DFT results

Calculations on Sm2O2(CO3) (Cmcm) with r2SCAN meta-GGA yield an electron DOS effective mass of 1.8 m_e, an electron effective density of states (Nc) at 300 K of 5.9e+19 cm^-3, an energy separation to the next conduction band of 0.00 eV, a hole effective mass m_p* of 1.8 m_e, a DOS effective mass m*_DOS (holes) of 3.0 m_e and a 300 K effective density of valence-band states N_V of 1.3e+20 cm^-3. With r2SCAN meta-GGA, we obtain for Cu2AgF5 (Cmcm) an electron DOS effective mass of 6.6 m_e, an electron effective density of states (Nc) at 300 K of 4.3e+20 cm^-3, a splitting between the lowest CB and the next like-spin CB of 0.01 eV, a hole effective mass m_p* of 4.3 m_e, a DOS effective mass m*_DOS (holes) of 15 m_e and a 300 K effective density of valence-band states N_V of 1.4e+21 cm^-3. With r2SCAN meta-GGA, we obtain for CaKP3O9 (Pnma) an electron DOS effective mass of 0.58 m_e, an electron effective density of states (Nc) at 300 K of 1.1e+19 cm^-3, an energy separation to the next conduction band of 0.78 eV, a hole effective mass m_p* of 11 m_e, a DOS effective mass m*_DOS (holes) of 20 m_e and a 300 K effective density of valence-band states N_V of 2.2e+21 cm^-3. Calculations on CrAgGeSe3 (Cmcm) with r2SCAN meta-GGA yield an electron DOS effective mass of 3.0 m_e, an electron effective density of states (Nc) at 300 K of 1.3e+20 cm^-3, a splitting between the lowest CB and the next like-spin CB of 0.02 eV, a hole effective mass m_p* of 1.7 m_e, a DOS effective mass m*_DOS (holes) of 5.0 m_e and a 300 K effective density of valence-band states N_V of 2.8e+20 cm^-3. With r2SCAN+U, we obtain for CoFe2V3P6O24 (P1) an electron DOS effective mass of 15 m_e, an electron effective density of states (Nc) at 300 K of 1.4e+21 cm^-3, a splitting between the lowest CB and the next like-spin CB of 0.00 eV, an absolute energy difference between the majority- and minority-spin conduction band edges of 0.01 eV, a DOS effective mass m*_DOS (holes) of 19 m_e and a 300 K effective density of valence-band states N_V of 2.1e+21 cm^-3. With r2SCAN meta-GGA, we obtain for Rb2MgPd2O6 (C2/m) an electron DOS effective mass of 3.5 m_e, an electron effective density of states (Nc) at 300 K of 1.6e+20 cm^-3, an energy separation to the next conduction band of 0.32 eV, a hole effective mass m_p* of 2.3 m_e, a DOS effective mass m*_DOS (holes) of 4.5 m_e and a 300 K effective density of valence-band states N_V of 2.4e+20 cm^-3. Calculations on Mg4N2S (Cmcm) with r2SCAN meta-GGA yield an electron DOS effective mass of 0.23 m_e, an electron effective density of states (Nc) at 300 K of 2.7e+18 cm^-3, an energy separation to the next conduction band of 0.10 eV, a hole effective mass m_p* of 1.0 m_e, a DOS effective mass m*_DOS (holes) of 3.5 m_e and a 300 K effective density of valence-band states N_V of 1.6e+20 cm^-3. With r2SCAN meta-GGA, we obtain for CsSb2F7 (C2/c) an electron DOS effective mass of 1.8 m_e, an electron effective density of states (Nc) at 300 K of 6.3e+19 cm^-3, an energy separation to the next conduction band of 0.68 eV, a hole effective mass m_p* of 3.3 m_e, a DOS effective mass m*_DOS (holes) of 3.0 m_e and a 300 K effective density of valence-band states N_V of 1.3e+20 cm^-3. With r2SCAN+rVV10, we obtain for C5H6AgClN4O6 (P-1) an electron DOS effective mass of 11 m_e, an electron effective density of states (Nc) at 300 K of 9.6e+20 cm^-3, an energy separation to the next conduction band of 0.21 eV, a hole effective mass m_p* of 23 m_e, a DOS effective mass m*_DOS (holes) of 13 m_e and a 300 K effective density of valence-band states N_V of 1.2e+21 cm^-3. Calculations on Cs5SbS4Br2 (Amm2) with r2SCAN+rVV10 yield an electron DOS effective mass of 2.8 m_e, an electron effective density of states (Nc) at 300 K of 1.2e+20 cm^-3, an energy separation to the next conduction band of 1.00 eV, a hole effective mass m_p* of 4.9 m_e, a DOS effective mass m*_DOS (holes) of 13 m_e and a 300 K effective density of valence-band states N_V of 1.2e+21 cm^-3. With r2SCAN meta-GGA, we obtain for LiScNiGe (F-43m) an electron DOS effective mass of 4.0 m_e, an electron effective density of states (Nc) at 300 K of 2e+20 cm^-3, an energy separation to the next conduction band of 1.42 eV, a hole effective mass m_p* of 0.41 m_e, a DOS effective mass m*_DOS (holes) of 2.3 m_e and a 300 K effective density of valence-band states N_V of 8.9e+19 cm^-3. Calculations on barium oxide (P6_3/mmc) with r2SCAN+rVV10 yield an electron DOS effective mass of 0.43 m_e, an electron effective density of states (Nc) at 300 K of 7e+18 cm^-3, an energy separation to the next conduction band of 2.60 eV, a hole effective mass m_p* of 1.4 m_e, a DOS effective mass m*_DOS (holes) of 3.5 m_e and a 300 K effective density of valence-band states N_V of 1.7e+20 cm^-3.